Computed values

When the (11-20) surface of Hg2SeTe (space group P3m1) (8.8 Å film) is calculated with RPBE+D3(BJ), the calculated electronic band gap is 1.1 eV.
When Hg_Ga in rhombohedral ordered In₀.₇₅Ga₀.₂₅As (space group R3m) (1 in 4) is calculated with LDA (remark: doubtful: it includes the strain energy of another functional's geometry), the substitution energy is 1.1 eV.
We ran GGA-PBEsol on Sb_Ta (6-fold site) in hexagonal NbTa₂N₃ (space group P-62c) (1 in 12) and found that its near-Fermi-level density of states (DOS, window half-width ≈ 0.4 eV) is 0.148 states/eV per atom.
We ran GGA-PBEsol on Fe substituting for Ti in Sr2TiMoO6 (space group I4/m) (1 in 4) and found that its cell parameter a is 5.535 Å, its unit cell dimension c is 7.874 Å, its average distance from the dopant site to its 6 nearest neighbors is 2.022 Å and its change in average atomic volume is 0.049 %.
We ran GGA-PBE on orthorhombic Ir₂CoPdSi₈ (space group Cmmm) (remark: doubtful: it includes the strain energy of another functional's geometry) and found that its formation energy is -0.4 eV/atom.
We ran GGA-PBE on cubic Mo₃In (space group Fm-3m) (remark: doubtful: the cell and its end members may not have kept one structure) and found that its mixing enthalpy (reference states: Mo and In, both in space group Im-3m) is 388.2 meV atom⁻¹.
We ran GGA-PBEsol on orthorhombic Mg₄SSeTe₂ (space group Pmm2) (remark: doubtful) and found that its V/N is 29 Å^3/atom.
When V_W⁰ in orthorhombic WTiSi₄ (space group F222) (36-atom cell) is calculated with GGA-PBEsol, the average displacement of first-nearest-neighbor atoms away from the defect site is -0.068 Å and the largest displacement of a host atom is 0.190 Å.
When the (110) surface plane of aluminum (Al) (7.1 Å film) is calculated with GGA-PBEsol, the surface formation energy is 1.1 J/m2. Experimentally, Al (Fm-3m) has a mean surface energy of 0.98 J/m² (crystal-vapor).
When Sc2Ga3AlN6 (space group Cm) is calculated with AM05, the electron effective mass is 0.24 m0.
When tetragonal AlZn₂Mn₃(110) (space group P4/mmm) (7.8 Å film) is calculated with GGA-PBE, the calculated electronic band gap is 0.0 eV.
When the (11-20) surface of β-NaS (space group P63/mmc) (4.5 Å film) is calculated with LDA, the calculated electronic band gap is 1.7 eV.